First-principles data

BaNi2F6 in P-31m
functional: r2SCAN+U
effective mass of electrons: 13.00 m_0

Na3Sr2EuBiAs2 in Amm2
functional: r2SCAN+U
average spin moment per Eu atom including induced moments: 6.98 μ_B

Hf2TiInB in P4/mmm
functional: r2SCAN
N(E_F) with SOC: 0.15 per eV per atom

Li4Ca3Ge2N6 in C2/m
functional: r2SCAN
Ge 4s electron count per atom (filled states): 1.0
occupied Ge 4s band centre relative to the VBM: -10.15 eV
Ge 4p electron count per atom (filled states): 1.2
occupied Ge 4p band centre relative to the VBM: -3.54 eV
N 2p electron count per atom (filled states): 4.6
occupied N 2p band centre relative to the VBM: -1.82 eV

AgScSnS4 in Imma
functional: r2SCAN shifted to the HSE06 gap
refractive index n (λ → ∞): 2.76
high-frequency dielectric constant: 7.62
n(589 nm): 2.95
Δn (long-wavelength limit): 0.085
birefringence (λ = 589 nm): 0.122
energy at which direct absorption first reaches 1 per micrometre: 1.03 eV

CsCr3Se3 in P63/m
functional: r2SCAN shifted to the HSE06 gap
refractive index n (λ → ∞): 2.63
high-frequency dielectric constant: 6.94
n(589 nm): 2.41
Δn (long-wavelength limit): 0.395
birefringence (λ = 589 nm): 0.500
energy at which direct absorption first reaches 1 per micrometre: 1.69 eV

Rb4Y3PuO8 in R-3m
functional: r2SCAN
magnetic moment: 0.31 Bohr magnetons per atom

RbInIBr in P4/mmm
functional: r2SCAN+rVV10
heat of formation: -1.17 eV atom⁻¹